DFT results

Crystal; Space group; System; Functional; Remark; Result; experiment
Ta3SnB2; P6_3/mmc; -; r²SCAN; -; bulk modulus 195 GPa; -
Sr2P6O17; P2_1; -; r²SCAN; -; "hole mass (at 3° from a) 14 m_e; hole mass (along b) 46 m_e"; -
Ti3V13; Amm2; -; r²SCAN; -; "resistivity times mean free path along worst axis 10.4 ×10⁻¹⁶ Ω m²; spin polarisation of current 8 %"; -
Cu3As; P-3m1; -; r²SCAN; -; formation energy 0.06 eV/atom; Cu3As (phase not stated): formation enthalpy -2.8 kcal/mol (298 K)
Zr7Ag; Fm-3m; -; r²SCAN; -; "plasma frequency 4.23 eV; rms Fermi velocity 2.91 ×10⁵ m/s; resistivity times mean free path 8.84 ×10⁻¹⁶ Ω m²"; -
Zr5InSn3; P63/mcm; -; r²SCAN; -; resistivity times mean free path along worst axis 36.5 ×10⁻¹⁶ Ω m²; -
Ca3Pd4Zn2; C2/m; -; r²SCAN; -; "plasma frequency 4.64 eV; rms Fermi velocity 6.71 ×10⁵ m/s; resistivity times mean free path 16.5 ×10⁻¹⁶ Ω m²; lowest plasma frequency 3.82 eV; highest plasma frequency 5.60 eV; resistivity times mean free path along best axis 12.2 ×10⁻¹⁶ Ω m²"; -
SrIr2Si2; P4/nmm; -; r²SCAN; -; "mean Bader charge (Sr) 1.38 e; mean Bader charge (Ir) -1.67 e; mean Bader charge (Si) 0.98 e"; -
YAgZrS4; Imma; -; r²SCAN shifted to the HSE06 gap; -; "calculated onset above band gap 0.28 eV; onset of direct absorption at 10 per μm 2.98 eV; direct absorption at 589 nm 3.5 per μm; efficiency of an ideal solar cell 0.5 μm thick by direct absorption 23.3 %"; -
C14H6F8Si; C2/c; -; r²SCAN+rVV10; -; "electron mass (at 23° from c) 1.6 m_e; electron mass (at 4° from [101]) 2.7 m_e; electron mass (along b) 44 m_e"; -
LaNi3Si2; P63/mmc; -; r²SCAN; -; "plasma frequency 4.63 eV; rms Fermi velocity 4.61 ×10⁵ m/s; resistivity times mean free path 11.4 ×10⁻¹⁶ Ω m²; lowest plasma frequency 3.30 eV; highest plasma frequency 5.17 eV; resistivity times mean free path along best axis 9.54 ×10⁻¹⁶ Ω m²"; -
Cu7Ag; C2/m; -; r²SCAN; -; "interband ε2 (0.5 eV) 10; interband ε2 (0.75 eV) 2.6; interband ε2 (1 eV) 1.0; interband ε2 (1.25 eV) 0.52; interband ε2 (1.5 eV) 0.34; interband ε2 (2 eV) 7.0"; -
H2TeO4; P2_1/c; -; r²SCAN+rVV10; -; "hole density of states mass 2.6 m_e; effective density of valence states at 300 K 1e+20 per cm³; distance to the next valence band 0.44 eV"; -
Sc2RhGa2; C2/m; -; r²SCAN; -; "shear modulus 31.4 GPa; Young's modulus 85.5 GPa; Poisson ratio 0.36; density 6.03 g/cm³; hydrostatic bulk modulus 103 GPa; universal anisotropy index 5.1"; -
Fr2LiCeBr6; Fm-3m; -; r²SCAN+U; -; "mean Bader charge (Fr) 0.88 e; mean Bader charge (Li) 0.92 e; mean Bader charge (Ce) 1.97 e; mean Bader charge (Br) -0.77 e"; -
FrEuF3; Pm-3m; -; r²SCAN; -; "interband onset 2.07 eV; sunlight absorbed by an opaque piece 93 %; daylight through a 10 nm film 86 %; mean interband ε2 from 800 to 2500 nm 0.07"; -
La3PtCu; P-1; -; r²SCAN; -; formation energy -0.54 eV/atom; -
CaTh(PO4)2; P-1; -; r²SCAN; -; "mean Bader basin volume (Ca) 11.7 Å³; mean Bader basin volume (Th) 16.6 Å³; mean Bader basin volume (P) 2.7 Å³; mean Bader basin volume (O) 13.8 Å³"; -
TlCdInBr4; P2_1/m; -; r²SCAN+rVV10; -; "band centre from the valence band top (filled shells, In 5s) -2.13 eV; electrons per atom (filled shells, In 5p) 0.8; electrons per atom (filled shells, Br 4p) 5.5; band centre from the valence band top (filled shells, Br 4p) -2.06 eV"; -
Rb2CeI4Br2; C2/m; -; r²SCAN+rVV10; -; "quadrupole coupling size (Br) 52.9 MHz; highest NQR line (Br) 28.7 MHz"; -
Ni3Cu2Ga2; C2/m; -; r²SCAN; -; "field gradient Vzz (Cu) -2.65 ×10²¹ V/m²; field gradient's asymmetry (Cu) 0.51; quadrupole coupling size (Cu) 14.1 MHz; highest NQR line (Cu) 7.34 MHz; field gradient Vzz (Ga) 4.22 ×10²¹ V/m²; field gradient's asymmetry (Ga) 0.04"; -
Sr4CuZnW2O12; P4/m; -; r²SCAN; -; electron effective mass 0.87 m_e; -
Ca5Si3; I4/mcm; -; r²SCAN; -; "nearest neighbours (Si–Si) 2.42 Å; nearest neighbours (Ca–Si) 3.04 Å"; -
W2Rh9Zn; P4/mmm; -; r²SCAN; -; "absorption of a small sphere in water (400 to 700 nm) 6.4 μm²/μm³; absorption of a small sphere in water (700 to 1350 nm) 2.5 μm²/μm³"; -
LiSrCoF6; P2_1/c; -; r²SCAN+U; -; "largest spin moment within a sphere 3.13 μB; best other order less best altermagnet -0.3 meV per magnetic atom"; -
PuPb3; Pm-3m; -; r²SCAN; -; "interband ε2 (0.5 eV) 80; interband ε2 (0.75 eV) 77; interband ε2 (1 eV) 67; interband ε2 (1.25 eV) 56; interband ε2 (1.5 eV) 46; interband ε2 (2 eV) 28"; -
Ti4AgZn; P4/mmm; -; r²SCAN; metallic, and in good metals electrons carry most of the heat; "electronic thermal conductivity by Wiedemann Franz at 300 K 15 W/(m K); bulk over shear modulus 2.09; longitudinal sound speed 5.74 km/s; transverse sound speed 3.10 km/s; mean sound speed 3.46 km/s; Debye temperature 405 K; minimum lattice thermal conductivity 1.0 W/(m K)"; -
HgGeSe; C2/m; -; r²SCAN+rVV10; -; "electrons per atom (filled shells, Hg 5d) 10; band centre from the Fermi level (filled shells, Hg 5d) -7.01 eV; electrons per atom (filled shells, Ge 4s) 1.8; band centre from the Fermi level (filled shells, Ge 4s) -7.68 eV; electrons per atom (filled shells, Ge 4p) 2.2; electrons per atom (filled shells, Se 4p) 4.3"; -
CaGdCuS3; Cmcm; Mössbauer hyperfine parameters of 155Gd; r²SCAN; -; "isomer shift against a source in SmPd3 (Gd) 0.54 mm/s; quadrupole coupling (Gd) 2.30 mm/s; field gradient Vzz (Gd) 5.22 ×10²¹ V/m²; field gradient's asymmetry (Gd) 0.23"; -
Ba3SrY2Sb2O12; R3; -; HSE06; -; calculated band gap with spin-orbit coupling 5.72 eV; -
RbK2InCl4; P2/m; -; r²SCAN+rVV10; -; "electron density of states mass 0.74 m_e; effective density of conduction states at 300 K 1.6e+19 per cm³; distance to the next conduction band 0.73 eV; hole mass 6.5 m_e; hole density of states mass 9.5 m_e; effective density of valence states at 300 K 7.4e+20 per cm³"; -
La4Mn3TiO12; P-1; -; r²SCAN+U; -; "hole mass (at 4° from c) 0.73 m_e; hole mass (at 21° from [110]) 2.1 m_e; hole mass (at 22° from [1−10]) 2.6 m_e"; -